Calculated properties

| formula | symmetry | system | functional | result |
|---|---|---|---|---|
| O4 Sc2 Sr1 | No. 62 | - | DFT-PBEsol | largest normal-mode wavenumber at the simulation cell's Brillouin-zone center 630.8 cm-1 |
| O8 Si1 Sn6 | No. 216 | 7.5 GPa | hybrid DFT (HSE06) | lattice parameter along the a axis 9.938 Å; ρ_calc 5.876 g cm⁻³; mean nearest-neighbour (NN) spacing 1.919 Å; shortest Si nearest-neighbour distance 1.623 Å; longest Si bond length in the first coordination shell 1.623 Å; volumetric change -12.20 % |
| C4 Nb2 Ti1 W1 | No. 8 | - | DFT-PBEsol | min. optical phonon freq. at Γ (imag. as negative) 126.9 cm-1 |
| Ag1 Pd2 V1 | No. 123 | - | DFT-PBEsol | direction-averaged ρλ 7.508 10⁻¹⁶ Ω m²; ρ_0λ within the basal plane 6.621 10⁻¹⁶ Ω m²; c-axis resistivity scaling figure of merit (ρ_0λ) 10.26 10⁻¹⁶ Ω m²; VRH Poisson's ratio 0.343; speed of sound (longitudinal, polycrystalline) 4.973 km/s; S-wave velocity of the polycrystalline material 2.432 km/s |